[PBEsol ΔSCF on HSE06 geometries] pseudomorphic Al0.25Ga0.75N layer on a GaN(0001) substrate, Ga atom (bonded to 3 N at 1.96 to 2.00 Å; 1.9 Å from the defect's centre; 3.5 Å into the Al0.25Ga0.75N from the interface at the N face (000-1) of GaN) at an N vacancy (charge 0; spin moment 1 μB; 4.1 Å into the Al0.25Ga0.75N from the interface at the N face (000-1) of GaN) in a stack (remark: atoms' shifts narrowly missed their lab check; one small model of the interface; the alloy is an ordered stand-in): initial-state term of ΔE_B(Ga 2p) relative to the same atom in the defect-free model = 0.31 eV, screening part of the defect-induced Ga 2p core-level shift (same atom, with vs. without the defect) = -0.60 eV